DFT results

potassium plumbate (Cmc2_1) / r2SCAN+rVV10 with the gap of HSE06, with independent particles / k (film, λ = 248 nm): 0.60 / 248 nm refractive index (RI) of the film: 1.74
K2NiF4-type Sr2CrO4 / r2SCAN, with independent particles / k (film, λ = 248 nm): 0.64 / 248 nm refractive index (RI) of the film: 1.86
Ni2GaO4 (Fd-3m) / r2SCAN, with independent particles / k (film, λ = 248 nm): 0.70 / 248 nm refractive index (RI) of the film: 2.48
Mn4Sb2O9 (P-3c1) / r2SCAN with the gap of HSE06, with independent particles / k (film, λ = 248 nm): 0.13 / 248 nm refractive index (RI) of the film: 2.22